DFT results

At the PBEsol level, an In_Fe center in tetrataenite (NiFe) (1 in 16) shows a ΔE_sub of 0.56 eV. According to BEEF-vdW, a sheet of Pd5SnSe2 in I4/mmm (2 layers) has an average DOS within approximately ±0.2 eV of the Fermi level of 0.541 states/eV per atom. At the SevenNet-l3i5 (machine-learned potential) level, triclinic Sc3In3Sb2Te4 in P-1, #2 shows a θD^el of 174.9 K. At the r2SCAN level, a V_Al⁰ center (site 2 of 4) in trigonal InAl2P3 in P3m1, #156 (48-atom cell) shows a mean outward displacement of first-shell atoms from the defect site of 0.068 Å and a maximum host-atom displacement Δr_max of 0.109 Å. According to r2SCAN, Cd substituting for In in a sheet of InGeS3 (1 in 8) has a ΔE_sub of 1.34 eV. According to SCAN+rVV10, a V_Ge⁰ center in hexagonal ordered Ti5Ge1.5Si1.5 in P-62m, #189 (32-atom cell) has an average DOS within approximately ±0.4 eV of the Fermi level of 0.782 states/eV per atom. At the SCAN+rVV10 level, a neutral Li interstitial in cubic SrTiO3 in Pm-3m (40-atom cell, from the pure elements) (remark: doubtful: it includes the strain energy of another functional's geometry) shows a ΔEf of 0.87 eV. According to r2SCAN, the (11-20) surface of Ta2CN in P-6m2 (6.0 Å film) has a mean distance to the closest neighbouring atom of 2.105 Å, a separation of the film's two opposite outermost atomic planes of 4.226 Å and a shortest interatomic distance of 2.024 Å.